Task: estimate the r2SCAN result for an O atom (bonded to 2 In and 1 Ga; 3.74 Å from the defect) at interstitial H (charge -1; as H on metal; nearest metals Ga at 1.5 Å, Ga at 2.5 Å, Ga at 2.6 Å, Zn at 3.2 Å and Ga at 3.4 Å) in low-density amorphous InGaZnO4 (5.53 g/cm³) (remark: not checked against measurements; a learned potential made the glass; usually not the lowest form at this charge; includes a lasting rearrangement of the glass; without the cell's charged background, about 0.2 eV higher per unit of positive charge; with the core hole its sign may differ).
Answer: initial-state O 1s core-level binding energy shift relative to the O average in the defect-free film -0.21 eV and initial-state contribution to the O 1s binding energy shift, referenced to the same atom with no defect present 0.21 eV

Task: estimate the r2SCAN on HSE06 geometries result for the (N_{O}–V_{O}) defect complex in zircon-type HfSiO4 (charge +2, spin 1/2, about Cs symmetry, nucleus: O with 1 Si at 1.63 Å and 2 Hf at 2.14 to 2.19 Å, 2.95 Å from the atom with the most spin, mean of 2 alike) (remark: the sign means little, as η is near 1).
Answer: oxygen-17 quadrupole coupling constant (QCC) -2.49 MHz

Q: What does r2SCAN give for Mo (Im-3m) (compression ∥ [111], all other σij = 0) (remark: past the first instability in r2SCAN)?
A: The true compressive stress at 12% compression is 58.3 GPa, the true compressive stress at 14% compression is 73.8 GPa, the true compressive stress at 16% compression is 90.3 GPa, the true compressive stress at 18% compression is 108.5 GPa, the true compressive stress at 20% compression is 131.4 GPa and the true compressive stress at 22% compression is 162.3 GPa.

Q: What does harmonic transition-state theory on optB88-vdW//rev-vdW-DF2 give for the reaction Ti(CH3CH(CH3)O)4* → Ti(CH3CH(CH3)O)3* + CH3CH(CH3)O* on Si-terminated C49-TiSi2(021) (axes a < c < b) (remark: the same calculation in rev-vdW-DF2 missed its lab check on barriers)?
A: The base-10 logarithm of the forward reaction rate constant in s⁻¹ at 200 °C is 9.8, the base-10 logarithm of the forward reaction rate constant in s⁻¹ at 300 °C is 10.3, the base-10 logarithm of the forward reaction rate constant in s⁻¹ at 400 °C is 10.7, the log10 kb (s⁻¹ per site, unit coverages) at 300 °C is 3.8 and the common logarithm of the reaction probability per molecule striking the surface from the gas at 300 °C is 0.0.

Task: estimate the PBEsol on r2SCAN geometries result for zirconium interstitial in amorphous TiN (relaxation started from the biggest holes in the network, averaged over sites) (remark: not checked against measurements; a learned potential made the glass; the glass settled further at some sites).
Answer: solution energy referenced to bulk Zr -1.75 eV

Task: estimate the r2SCAN+rVV10//rev-vdW-DF2 result for the reaction CH3C(O)NC* + O* → CH2C(O)NC* + OH* on Ni(111) (remark: not checked against measurements).
Answer: ΔEr (each adsorbed species calculated separately) 0.59 eV

Task: estimate the HSE06 (relaxed in HSE06) result for an O vacancy in amorphous In-Ga oxide (In:Ga = 3:1) (180-atom sample no. 8, Fermi level at the conduction band minimum, against ½O2) (remark: a learned potential made the glass; not checked against measurements; corrected for the glass's own relaxation).
Answer: formation energy at the most stable site in charge state +2 1.10 eV

Q: What does PBEsol give for interstitial O at the coincidence interface of B20 CoSi(001) with Ta-terminated WC-type TaN(0001) (one solute per 1.54 nm² of interface, lattice-matched at 8:21 surface cells with a 0° twist, mismatch strain of -0.5% and -1.5% taken up by TaN) (remark: the same calculation in r2SCAN missed its lab check; an idealized interface, with no sites tried inside the TaN; the interface was relaxed in a higher electronic state; the conductor would break within itself first)?
A: The effect of solute on work of separation, per solute atom, Rice-Wang (positive = cohesion-enhancing, negative = embrittling), CoSi-side fracture surface carrying the solute is -0.22 eV.

Task: estimate the transition-state theory on PBE0-D3(BJ) result for the gas-phase reaction Ru(thd)2(CO)2 + NH3 → Ru(NH2)(thd)(CO)2 + Hthd (thd: 2,2,6,6-tetramethyl-3,5-heptanedionato) (remark: not checked against measurements; the barrier from the reactants' complex may be much higher).
Answer: common logarithm of the pseudo-unimolecular rate constant in s⁻¹ at 200 °C with the co-reactant at 100 Pa -12.9, common logarithm of the pseudo-unimolecular rate constant in s⁻¹ at 300 °C with the co-reactant at 100 Pa -10.3 and common logarithm of the pseudo-unimolecular rate constant in s⁻¹ at 400 °C with the co-reactant at 100 Pa -8.4

Q: What does PBEsol on rescaled r2SCAN geometries give for H_{i} diffusion in N1 V1 (P-6m2) (remark: not checked against measurements)?
A: The diffusion barrier along [001] without ZPE correction is 0.78 eV and the migration energy Em along [001] including r2SCAN ZPE is 0.68 eV.

Q: What does r2SCAN+rVV10 give for Gd-substituted wurtzite GaN (33.3% cation-site substitution) (zero stress, one Ga32Gd16N48 SQS supercell, coherent switching path through the planar layered-hexagonal structure) (remark: not checked against measurements)?
A: The ferroelectric switching energy barrier is 277.5 meV per formula unit and the energy of the polarization-reversed state with respect to the starting state, for a fixed dopant arrangement is 0.9 meV per formula unit.

Task: estimate the HSE06 (partly with r2SCAN force constants) + T-matrix and Boltzmann transport result for a Pd_{C} center in C (Fd-3m) (defect conc. 1E20/cm3, q = -1, 3 unpaired e⁻, excl. free-carrier scattering) (remark: the same calculation in r2SCAN missed its lab check on dopants that give free carriers; leaves out scattering by the defect's spin or reorientation; from a small supercell, whose images affect the defect strongly).
Answer: average phonon-defect relaxation rate 1/τ at 4 THz, mass mismatch only 4.1 ns⁻¹, average phonon-defect relaxation rate 1/τ at 6 THz, mass mismatch only 56 ns⁻¹, average phonon-defect relaxation rate 1/τ at 8 THz, mass mismatch only 810 ns⁻¹, average phonon-defect relaxation rate 1/τ at 12 THz, mass mismatch only 130 ns⁻¹, average phonon-defect relaxation rate 1/τ at 16 THz, mass mismatch only 64 ns⁻¹ and average phonon-defect relaxation rate 1/τ at 24 THz, mass mismatch only 75 ns⁻¹